Calculated properties

* H at an interstitial site in a-SnO$_{2}$, 156-atom supercell, sample 3: r²SCAN (remark: a learned potential made the glass; not checked against measurements; the RPA puts such levels lower in energy) transition level below conduction band (+1/-1, between each charge's most stable site, counting only the hydride at -1) -1.38 eV, transition level below conduction band (+1/-1, between each charge's most stable site) -0.90 eV
* amorphous mixed oxide of indium, gallium and zinc in the atomic proportions 1:2:1, Zn atom (with a share of the trapped electrons; neighbours O at 1.97, 2.02 and 2.22 Å; nearest metal Ga at 2.44 Å; 2.02 Å from the defect) at an O vacancy with one H 2.4 Å away (charge -1; as H on metal; the missing O was bonded to 3 Ga; the metals nearest to the vacant site are Ga at 1.4 Å, Zn at 2.0 Å, Ga at 2.3 Å, Zn at 3.0 Å and Ga at 3.2 Å): HSE06 on r2SCAN geometries (remark: such values missed their lab check; a learned potential made the glass; metals trap two of the electrons, and in HSE06 such forms are almost never as stable as charge +1; the sign means little, as η is near 1) quadrupole coupling C_Q of ⁶⁷Zn -29.5 MHz, field-gradient asymmetry η 0.88
* substitutional aluminum (Al_In) near the interface in an amorphous Al$_{2}$O$_{3}$-on-In$_{3}$GaZn$_{2}$O$_{8}$ stack, both layers amorphous, 3.1 Å from interface 1 in a-In$_{3}$GaZn$_{2}$O$_{8}$, coordinated by 4 O: HISS (remark: one site in one model; shallow levels aren't counted; includes a wider rearrangement of the stack) stable charge across the gap of amorphous In3GaZn2O8 0.00 e
* single F atom interacting with a perfect free-standing monolayer of 1H-MoS$_{2}$, at the transition state for permeation: HSE06-D3(BJ) on r2SCAN+rVV10 geometries (remark: bonds of the sheet break open) net spin moment 1 μB, size of the largest atomic moment that opposes the main one (in its PAW sphere) 0.42 μB, size of the largest atomic moment (in its PAW sphere) 0.69 μB, calculated gap between the filled and empty levels at Γ (in a periodic sheet of 81 atoms) 0.79 eV
* amorphous mixed oxide of indium, gallium and zinc in the atomic proportions 3:1:2, Zn atom (neighbours O at 1.90, 1.90 and 1.94 Å; H at 1.84 Å; nearest metal Ga at 2.92 Å; 1.84 Å from the defect) at an O vacancy holding two H (charge +2; as one H on metal and a hydroxyl; the missing O was bonded to 1 In and 2 Zn; nearest metals Zn at 1.9 Å, Zn at 2.0 Å, In at 2.1 Å, In at 3.3 Å and Ga at 3.4 Å): LAK ΔSCF on r2SCAN geometries (remark: not checked against measurements; a learned potential made the glass; without the cell's charged background, about 0.2 eV higher per unit of positive charge) core-level Zn 2p binding-energy shift (relative to its element's mean in the defect-free film) 0.45 eV
* amorphous mixed oxide of indium, gallium and zinc in the atomic proportions 2:3:1, O atom (bonded to 1 In and 2 Ga; 2.82 Å from the defect) at an O vacancy with one H 4.2 Å away (charge -1; as H on metal; the missing O was bonded to 2 In and 2 Ga; the metals nearest to the vacant site are In at 1.6 Å, Zn at 1.8 Å, Ga at 1.9 Å, Ga at 3.1 Å and Ga at 3.6 Å): r²SCAN (remark: not checked against measurements; a learned potential made the glass; it may ionize in a larger cell; metals trap two of the electrons, and in HSE06 such forms are almost never as stable as charge +1; without the cell's charged background, about 0.2 eV higher per unit of positive charge; with the core hole its sign may differ) initial-state O 1s binding-energy shift (relative to its element's mean in the defect-free film) 0.08 eV, initial-state O 1s binding-energy shift (relative to the same atom without the defect) -0.29 eV
* amorphous SiOCN (hydrogen content 11 at.%, cell composition Si$_{40}$O$_{40}$N$_{18}$C$_{10}$H$_{14}$), reaction Si-O + HBr → Si-Br + H-O of one molecule with one Si-O bond, reactant complex at a single typical site: bond length 1.62 Å, Si under attack with 3 O and 1 N neighbors, departing O with 2 Si neighbors and a bond angle of 120°: r2SCAN+rVV10 (remark: the glass is a bond-switching model) distance from the attacked Si to the leaving O 1.62 Å, distance from the attacked Si to the molecule's Br 4.32 Å, distance from the molecule's Br to the transferred H 1.45 Å, distance from the leaving O to the transferred H 3.82 Å
* reaction Rh(EtCp)(chd)* → Rh(EtCp)* + chd* on Rh(211) precovered with 1.1 (EtCp) per nm², 1.78 nm² cell, chd: 1,3-cyclohexadiene: harmonic transition-state theory on optB88-vdW//rev-vdW-DF2 (remark: the same calculation in rev-vdW-DF2 missed its lab check on clean surfaces' barriers; an adsorbate's ring lies on the surface, and has nearly left its metal; DFT didn't follow the whole path; may be too fast, as any rise to the separated fragments isn't counted) log10 of the forward rate constant in s⁻¹ (200 °C) 12.0, log10 of the forward rate constant in s⁻¹ (300 °C) 12.4, log10 of the forward rate constant in s⁻¹ (400 °C) 12.6
* free-standing (211) slab of antipolar orthorhombic (Pbca) ZrO$_{2}$ with 5 cation layers, indices based on a 10.1 × 5.3 × 5.1 Å unit cell, F substituted for 4 O per 91 Å² on each face, 2 F per O removed: r2SCAN+rVV10 (remark: not checked against measurements) mean bond length of F bound to 1 cation (at the surface) 1.91 Å, mean Bader charge of F bound to 1 cation (at the surface) -0.69 e, mean bond length of F bound to 2 cations (at the surface) 2.16 Å, mean Bader charge of F bound to 2 cations (at the surface) -0.76 e, mean bond length of F bound to 3 cations (at the surface) 2.31 Å, mean Bader charge of F bound to 3 cations (at the surface) -0.80 e
* gaseous ZrPh(OMe)3, name: trimethoxo(phenyl)zirconium: ωB97X-D3(BJ) zero-point energy 5.860 eV
* inward N diffusion at Mo(111), 5 N adatoms per cell (9.7 per nm²), the least tightly bound one going from its lowest-energy absorbed state up to 2.15 Å deep to the lowest-energy one 2.15–4.3 Å deep, the rest staying on the surface: BEEF-vdW on rescaled rev-vdW-DF2 geometries (remark: not checked against measurements; the layer reconstructs the surface, and other reconstructions may be lower; metastable, as a structure with one of the layer's atoms under the surface lies lower; a whole plane shifted sideways, so it may depend on the slab's size; a lower minimum on the outer side makes the barrier from there higher; the saddle leads to a state with another adatom moved) overall barrier (without zero-point energy) 1.11 eV
* AuAl$_{2}$ intermetallic (Fm-3m, no. 225), gold-site lithium (LiAu): RPBE on r2SCAN geometries (remark: not checked against measurements) solution energy (against bulk Li and bulk Au) 2.22 eV
* gaseous HC3N, name: cyanoacetylene: binary-encounter-Bethe (BEB) theory on G0W0 levels//ωB97X-D3(BJ) (remark: not checked against measurements) total electron-impact ionization cross section at 100 eV 6.89 Å², total electron-impact ionization cross section at 200 eV 5.60 Å², total electron-impact ionization cross section at 500 eV 3.35 Å², total electron-impact ionization cross section at 1000 eV 2.04 Å²
* amorphous In-Ga-Zn oxide (In:Ga:Zn = 1:1:4), 13 O atoms (those within 4 Å of the defect) at an O vacancy (charge 0; the missing O was bonded to 4 Zn; nearest metals Zn at 1.6 Å, Zn at 1.7 Å, Zn at 1.8 Å, Zn at 1.8 Å and Ga at 3.5 Å): r²SCAN (remark: not checked against measurements; a learned potential made the glass) mean initial-state O 1s binding-energy shift (relative to the same atoms without the defect) 0.02 eV
* amorphous InZnO_x (In/Zn = 1/1), O atom (bonded to 2 In and 2 Zn; 2.86 Å from the defect) at interstitial H (charge -1; as H on metal; nearest metals In at 1.8 Å, Zn at 2.6 Å, In at 3.1 Å, Zn at 3.1 Å and Zn at 3.1 Å): r²SCAN (remark: such values missed their lab check; a learned potential made the glass; usually not the lowest form at this charge) quadrupole coupling C_Q of ¹⁷O -2.74 MHz, field-gradient asymmetry η 0.20
* alpha-Al$_{2}$O$_{3}$ (R-3c, no. 167), yttrium-vacancy pair (YAl–VO), charge +1, spin 1/2, about C1 symmetry, nucleus: O with 4 Al at 1.85 to 1.99 Å, 1.95 Å from the atom with the most spin: HSE net p spin on the atom (in its PAW sphere) 0.028 electrons